Computed values

Crystal	Symmetry	System	Functional	Remark	Result
aluminum nitride (AlN)	No. 186	ordered alloy formed by replacing 1 out of every 8 Al atoms with Cd, wurtzite structure, neutral Al7CdN8 cell of symmetry P3m1, in tension along [0001], other stresses relaxed	r²SCAN	-	strain energy (at 1% tensile strain) 0.9 meV/atom; strain energy (at 2.5% tensile strain) 5.6 meV/atom; strain energy (at 5% tensile strain) 23.1 meV/atom; strain energy (at 7.5% tensile strain) 53.7 meV/atom; strain energy (at 10% tensile strain) 96.3 meV/atom; strain energy (at 12.5% tensile strain) 148.2 meV/atom
silicon carbide (SiC)	No. 186	4H polytype, in shear on (10-10) along [-12-10], other stresses relaxed	r²SCAN	-	strain energy (at 21% shear strain) 267.8 meV/atom; strain energy (at 24.5% shear strain) 350.5 meV/atom; strain energy (at 28% shear strain) 437.4 meV/atom; strain energy (at 31.5% shear strain) 525.1 meV/atom; strain energy (at 35% shear strain) 611.1 meV/atom
carbon (C)	No. 227	in biaxial tension in (111), equal strains in the plane, free along its normal	r²SCAN	-	strain energy (at 0.8% biaxial strain) 2.7 meV/atom; strain energy (at 2% biaxial strain) 17.0 meV/atom; strain energy (at 4% biaxial strain) 65.2 meV/atom; strain energy (at 6% biaxial strain) 139.7 meV/atom; strain energy (at 8% biaxial strain) 236.4 meV/atom; strain energy (at 10% biaxial strain) 351.3 meV/atom
nickel monosilicide (NiSi)	No. 62	MnP-type structure, axes b < a < c, in biaxial tension in (100), equal strains in the plane, free along its normal	r²SCAN	-	strain energy (at 7% biaxial strain) 82.1 meV/atom; strain energy (at 7.2% biaxial strain) 86.7 meV/atom; strain energy (at 7.5% biaxial strain) 91.1 meV/atom; strain energy (at 8% biaxial strain) 99.2 meV/atom
hafnium oxide (HfO2)	No. 14	baddeleyite structure, axes a < b < c, β = 100°, in tension along [100], other stresses relaxed	r²SCAN	-	strain energy (at 1% tensile strain) 0.9 meV/atom; strain energy (at 2.5% tensile strain) 5.5 meV/atom; strain energy (at 5% tensile strain) 22.5 meV/atom; strain energy (at 7.5% tensile strain) 50.7 meV/atom; strain energy (at 8.8% tensile strain) 68.7 meV/atom; strain energy (at 10% tensile strain) 89.1 meV/atom
Si	Fd-3m	in tension along [211], other stresses relaxed	r²SCAN	-	strain energy (at 1% tensile strain) 1.1 meV/atom; strain energy (at 2.5% tensile strain) 6.7 meV/atom; strain energy (at 5% tensile strain) 26.2 meV/atom; strain energy (at 7.5% tensile strain) 57.4 meV/atom; strain energy (at 10% tensile strain) 99.0 meV/atom; strain energy (at 12.5% tensile strain) 149.4 meV/atom
RuAl	Pm-3m	in tension along [111], other stresses relaxed	r²SCAN	run without spin, though a magnetic state lies lower at the highest stress; past the first instability in r2SCAN	strain energy (at 30% tensile strain) 458.3 meV/atom
lithium tantalate (LiTaO3)	No. 161	LiNbO3-type structure, in uniaxial strain normal to (0001), lateral lattice held	r²SCAN	past the first instability in r2SCAN	strain energy (at 18.8% tensile strain) 239.6 meV/atom; strain energy (at 19.1% tensile strain) 247.0 meV/atom; strain energy (at 19.5% tensile strain) 254.2 meV/atom; strain energy (at 21% tensile strain) 283.1 meV/atom
titanium disilicide (TiSi2)	No. 70	C54 structure, axes b < a < c, in biaxial tension in (001), equal strains in the plane, free along its normal	r²SCAN	-	strain energy (at 12% biaxial strain) 281.0 meV/atom; strain energy (at 14% biaxial strain) 357.0 meV/atom; strain energy (at 16% biaxial strain) 436.2 meV/atom; strain energy (at 18% biaxial strain) 517.1 meV/atom; strain energy (at 20% biaxial strain) 598.8 meV/atom; strain energy (at 22% biaxial strain) 680.2 meV/atom
Ta	Im-3m	in tension along [110], other stresses relaxed	r²SCAN	past the first instability in r2SCAN	strain energy (at 10% tensile strain) 85.0 meV/atom; strain energy (at 12.5% tensile strain) 126.8 meV/atom; strain energy (at 15% tensile strain) 179.7 meV/atom; strain energy (at 17.5% tensile strain) 242.2 meV/atom; strain energy (at 20% tensile strain) 311.3 meV/atom; strain energy (at 22.5% tensile strain) 386.0 meV/atom
lithium niobate (LiNbO3)	No. 161	LiNbO3-type structure, in compression along [10-10], other stresses relaxed	r²SCAN	-	strain energy (at 12% compressive strain) 107.3 meV/atom; strain energy (at 14% compressive strain) 150.1 meV/atom; strain energy (at 16% compressive strain) 201.5 meV/atom
silica (SiO2)	No. 152	α-quartz structure, in shear on (10-11) along [-12-10], other stresses relaxed	r²SCAN	the indices depend on the axes' setting, which may be turned 180° about c from the usual one	strain energy (at 1.4% shear strain) 0.4 meV/atom; strain energy (at 3.5% shear strain) 2.8 meV/atom; strain energy (at 7% shear strain) 11.1 meV/atom; strain energy (at 10.5% shear strain) 24.9 meV/atom; strain energy (at 14% shear strain) 44.1 meV/atom; strain energy (at 17.5% shear strain) 68.8 meV/atom
gallium arsenide (GaAs)	No. 216	in shear on (110) along [001], other stresses relaxed	r²SCAN	-	strain energy (at 21% shear strain) 186.2 meV/atom; strain energy (at 24.5% shear strain) 251.2 meV/atom; strain energy (at 28% shear strain) 325.2 meV/atom; strain energy (at 31.5% shear strain) 407.6 meV/atom; strain energy (at 33.2% shear strain) 453.2 meV/atom; strain energy (at 35% shear strain) 500.3 meV/atom
tantalum nitride (TaN)	No. 187	WC-type structure, in compression along [10-10], other stresses relaxed	r²SCAN	-	strain energy (at 12% compressive strain) 354.5 meV/atom; strain energy (at 14% compressive strain) 489.0 meV/atom; strain energy (at 16% compressive strain) 642.0 meV/atom; strain energy (at 16.6% compressive strain) 690.4 meV/atom; strain energy (at 18% compressive strain) 804.2 meV/atom; strain energy (at 20% compressive strain) 849.9 meV/atom
niobium (Nb)	No. 229	in shear on (001) along [100], other stresses relaxed	r²SCAN	the structure may change to another form before the highest stress	strain energy (at 17.5% shear strain) 36.8 meV/atom; strain energy (at 21% shear strain) 65.3 meV/atom; strain energy (at 24.5% shear strain) 104.1 meV/atom; strain energy (at 28% shear strain) 154.3 meV/atom; strain energy (at 29.8% shear strain) 184.1 meV/atom
tungsten (W)	No. 229	in shear on (001) along [100], other stresses relaxed	r²SCAN	-	strain energy (at 21% shear strain) 333.1 meV/atom; strain energy (at 23.7% shear strain) 421.6 meV/atom; strain energy (at 24.5% shear strain) 448.2 meV/atom; strain energy (at 25.4% shear strain) 480.4 meV/atom; strain energy (at 26.2% shear strain) 515.5 meV/atom; strain energy (at 28% shear strain) 516.6 meV/atom
SrTiO3	Pm-3m	cubic perovskite structure, in tension along [100], other stresses relaxed	r²SCAN	in r2SCAN the structure is unstable, or nearly so, even before it's strained	strain energy (at 30% tensile strain) 407.1 meV/atom
alumina (Al2O3)	No. 167	corundum-type structure, in compression along [10-10], other stresses relaxed	r²SCAN	-	strain energy (at 12% compressive strain) 207.6 meV/atom; strain energy (at 14% compressive strain) 293.3 meV/atom; strain energy (at 16% compressive strain) 397.7 meV/atom; strain energy (at 18% compressive strain) 523.0 meV/atom
lanthanum oxide (La2O3)	No. 164	A-type structure, in shear on (0001) along [-12-10], other stresses relaxed	r²SCAN	the structure may change to another form before the highest stress; the indices depend on the axes' setting, which may be turned 180° about c from the usual one	strain energy (at 24.5% shear strain) 87.4 meV/atom; strain energy (at 28% shear strain) 104.6 meV/atom; strain energy (at 31.5% shear strain) 122.2 meV/atom; strain energy (at 35% shear strain) 140.3 meV/atom; strain energy (at 38.5% shear strain) 159.2 meV/atom; strain energy (at 42% shear strain) 179.0 meV/atom
WSi2	I4/mmm	C11b structure, in compression along [100], other stresses relaxed	r²SCAN	-	strain energy (at 0.8% compressive strain) 1.1 meV/atom; strain energy (at 2% compressive strain) 7.2 meV/atom; strain energy (at 4% compressive strain) 29.4 meV/atom; strain energy (at 6% compressive strain) 67.6 meV/atom; strain energy (at 8% compressive strain) 122.2 meV/atom; strain energy (at 10% compressive strain) 192.9 meV/atom
barium titanate (BaTiO3)	No. 99	tetragonal perovskite structure, in tension along [100], other stresses relaxed	r²SCAN	in r2SCAN the structure is unstable, or nearly so, even before it's strained	strain energy (at 30% tensile strain) 369.9 meV/atom; strain energy (at 32.5% tensile strain) 408.3 meV/atom